Calculated properties

| Crystal | Symmetry | Case | Functional | Remark | Result |
|---|---|---|---|---|---|
| BaVAsO6 | P312 | v_O^0 center, 27-atom cell | r²SCAN | - | mean outward NN displacement Δr around the defect 0.271 Å; largest host-atom relaxation distance 0.478 Å |
| Cr2Fe5 | I4/mmm | - | PBEsol+DMFT | - | largest screened d-shell local moment in the paramagnetic phase 1.948 μB; max. instantaneous d moment 2.433 μB |
| Ca2AuAg | Fm-3m | Cu_Au center, 1 in 8 | r²SCAN | - | cell length a 7.270 Å; average distance from the dopant site to its 8 nearest neighbors 3.148 Å; ΔV_atom/V_atom -0.178 % |
| wolframite-type ScTaO4 | P2/c | - | r²SCAN | - | calculated largest E_g near the Fermi energy 4.671 eV; calculated E_gap (HOMO-LUMO) 4.671 eV |
| Zr10AlSnSb4 | C2 | V_Zr^0 center (6-fold site), 32-atom cell, from the pure elements | LDA | doubtful: it includes the strain energy of another functional's geometry | defect formation energy 2.15 eV |
| Mg5AgZn2 | Fmmm | Cu_Zn center, 1 in 8 | HSEsol | - | density of electronic states g(E) within roughly 0.4 eV on either side of the Fermi level 0.266 states/eV per atom |
| CaMgIn | Pnma | (0 0 1) face, 17.5 Å film | r²SCAN | - | surface energy σ 0.84 J m⁻² |
| LiTcF6 | Fm-3m | V_Li^0 center, 32-atom cell, from the pure elements | SevenNet-l3i5 (machine-learned potential) | - | defect formation energy 5.19 eV |
| AgGaTe2 | R3m | (11-20) face, 8.9 Å film | r²SCAN | - | electron affinity 4.27 eV |
| Mg2SnZnO4 | Pmm2 | Au_Zn center, 1 in 4 | HSE06+D3(BJ) | - | calculated largest E_g near the Fermi energy 0.651 eV; calculated E_gap (HOMO-LUMO) 0.441 eV; total magnetization of the cell 1 μB; maximum site-projected spin moment 0.128 μB |
| Fe3O4 | Fd-3m | Br substituting for Fe (4-fold site), 1 in 12 | HSE | doubtful: it includes the strain energy of another functional's geometry | substitutional energy 4.03 eV |
| Zr2AuAl3 | R-3m | V_Al^0 center, 48-atom cell | TM | - | density of electronic states g(E) within roughly 0.4 eV on either side of the Fermi level 0.766 states/eV per atom |